Computed values

[HSE06 hybrid DFT] sapphire (aluminium oxide), defect pair of Y on the Al site and Mg on the Al site, charge +2, spin 3/2, about C1 symmetry, nucleus: O with 3 Al at 1.87 to 2.02 Å, 4.75 Å from the atom with the most spin: net p spin on the atom (in its PAW sphere) = 0.562 electrons
[one-shot HSE06 on r²SCAN+rVV10 orbitals and geometries] slab model of the cubic ZrO2 (100) surface (Fm-3m, free-standing, 6 cation layers), with 2 H2O taken up on each face per 26 Å² cell (remark: not checked against measurements; the film left that phase as it relaxed, and what it became depends on the search; sensitive to the arrangement of H; the k-mesh can miss a band edge): ionisation energy (face with the higher vacuum level) = 6.69 eV, ionisation energy (face with the lower vacuum level) = 6.65 eV, electron affinity (face with the higher vacuum level) = 0.95 eV, electron affinity (face with the lower vacuum level) = 0.91 eV, theoretical band gap (counting any surface states) = 5.75 eV
[RPBE on rescaled PBEsol geometries] tungsten (Im-3m), step along [010] on the (100) surface, unreconstructed, one layer high, from the vicinal (701) surface with terraces 11.1 Å wide (remark: the same calculation in r2SCAN+rVV10 missed its lab check; not converged with the slab's thickness or the k-mesh; the unreconstructed terrace may be unstable against steps): step formation energy per period = -93 meV, step formation energy per length = -29.1 meV/Å
[PBEsol on r²SCAN+rVV10 geometries] Pca2_1 Hf0.5Zr0.5O2 (100) slab in vacuum (6 cation layers), polar axis c, Hf and Zr in alternate planes, 1×2 cell, bare, doped with 2 Dy for Hf and 1 O vacancy per 51 Å² cell, dopants in the second cation layer at the face with the lower vacuum level before doping (remark: not checked against measurements; the doped film is only metastable): solution energy (taking up bixbyite Dy2O3 and giving off monoclinic HfO2) = 0.435 eV per Dy, change on doping in the vacuum-level step (face with the higher vacuum level before doping minus face with the lower vacuum level before doping) = 0.34 eV
[HSE06 on r²SCAN geometries] reduced-density amorphous InGaZnO4 (ρ = 5.53 g cm⁻³), O atom (bonded to 3 In and 1 Zn; 2.91 Å from the defect) at an O vacancy with one H 3.2 Å away (charge -1; as H on metal; the missing O was bonded to 3 In and 1 Ga; the metals nearest to the vacant site are Zn at 1.4 Å, In at 1.8 Å, In at 2.3 Å, Ga at 3.0 Å and Ga at 3.5 Å) (remark: such values missed their lab check; a learned potential made the glass; metals trap two of the electrons, and in HSE06 such forms are almost never as stable as charge +1; includes a lasting rearrangement of the glass): quadrupole coupling C_Q of ¹⁷O = 3.76 MHz
[HSE06 + one-dimensional multiphonon theory] antiferrodistortive strontium titanium oxide, W on the Ti site, net spin 0 μB at charge +2 and 1 μB at charge +1 (remark: depends on the cell's size; may include a distortion of the host itself; other routes probably dominate; such values missed their lab check badly, and real capture can be far faster): direct multiphonon capture cross-section at 300 K (electron capture at charge +2) = 8.5e-16 cm², direct multiphonon capture cross-section at 150 K (electron capture at charge +2) = 2.4e-16 cm², direct multiphonon capture cross-section at 450 K (electron capture at charge +2) = 1.8e-15 cm², direct multiphonon capture coefficient at 300 K (electron capture at charge +2) = 9.8e-09 cm³/s, activation energy of the capture cross-section near 300 K (electron capture at charge +2) = 0.05 eV
[RPBE//r²SCAN+rVV10] α-cristobalite SiO2(101) with 4.9 NH2 per nm², etch step (*O)3Si(NH2) + H2O(g) → (*O)3Si(OH) + NH3(g) (H2O replacing NH2), 1.63 nm² cell (remark: not checked against measurements; a better way to the gas may need less; the surface is metastable, as it has a lower form): desorption energy of the gaseous product = -0.03 eV
[harmonic transition-state theory on RPBE//rev-vdW-DF2] H2* dissociation to 2 H* on the Ir(211) surface covered with 2.2 EtCp per nm², 1.82 nm² cell (remark: the saddle is mainly another motion than the bond's breaking): log10 of the forward rate constant in s⁻¹ (200 °C) = 8.8, log10 of the forward rate constant in s⁻¹ (300 °C) = 9.2, log10 of the forward rate constant in s⁻¹ (400 °C) = 9.5, log10 of the backward rate constant in s⁻¹ (300 °C, per site at unit coverages) = 2.6
[HSE06 hybrid DFT] oxygen interstitial close to the amorphous Al2O3/amorphous In3GaZn2O8 interface, 2.9 Å into the amorphous Al2O3 from interface 2, bonded to 2 Al + 1 In at charge +2, bonded to 2 Al + 1 Zn at charge -2 (remark: one site in one model; includes a wider rearrangement of the stack; the defect moves or rebonds away from this site; its depth differs with its charge; this method missed its lab check): transition level above valence band of amorphous In3GaZn2O8 (+2/+1) = 0.69 eV, transition level below conduction band of amorphous In3GaZn2O8 (+2/+1) = 1.58 eV, transition level above valence band of amorphous Al2O3 (+2/+1) = 1.16 eV, transition level below conduction band of amorphous Al2O3 (+2/+1) = 4.28 eV
[r²SCAN ΔSCF on r²SCAN+rVV10 geometries] hydroxylated monoclinic HfO2(-111), with 2.3 terminal OH and 2.3 bridging OH per nm², surface Hf atom (bonded to 5 O, and to C of the adsorbate; 1.8 Å below the adsorbate-free surface's top heavy atom) beside intact adsorbed CF2, coverage 0.76 per nm² (remark: its lab check passed, but had no case like this; its calibration, in a metal, may not carry over; at best metastable, as a reacted form is lower; a bond of the surface opens; less sure for a transition metal in a compound): core-level Hf 4f7/2 binding energy (from the vacuum level of the adsorbate-free surface, calibrated to one measured line) = 21.28 eV
[RPBE ΔSCF on r²SCAN+rVV10 geometries] (0001) surface of ruthenium with every fcc hollow occupied by one hydrogen atom, C atom (in C8H22N2Si; bonded to N and 3 C; C-N 1.48 Å, C-C 1.53 Å) of reacted SiH2(NHtBu)2 (turned into C8H23N2Si (with H from the slab, on Ru)), coverage 0.63 per nm² (remark: not checked against measurements; other products may be lower; the hole is probably overscreened in this small cell; a charge-transfer final state, so the main line may lie higher): core-level C 1s binding-energy shift (relative to C bonded to N and 3 C in gaseous SiH2(NHtBu)2, after adding the adsorbate-free surface's work function) = 0.13 eV
[ωB97M-V/SMD//B3LYP-D4] aqueous Si-O scission with H3PO4 as the etching species (SiF3-OSiH3 cluster for SiO2), 4 further explicit waters, etchant at 1 mol/L, associative path (remark: this method missed its lab check): Gibbs energy of the reactant complex relative to the separated reactants (25 °C) = 18.2 kJ/mol, Gibbs energy of the first transition state relative to the separated reactants (Si-O forms, 25 °C) = 20.0 kJ/mol, Gibbs energy of the first intermediate relative to the separated reactants (adduct, 25 °C) = 4.3 kJ/mol, Gibbs energy of the second transition state relative to the separated reactants (Si-O forms, 25 °C) = 33.3 kJ/mol, Gibbs energy of the second intermediate relative to the separated reactants (adduct, 25 °C) = 7.5 kJ/mol, Gibbs energy of the third intermediate relative to the separated reactants (adduct, 25 °C) = 18.7 kJ/mol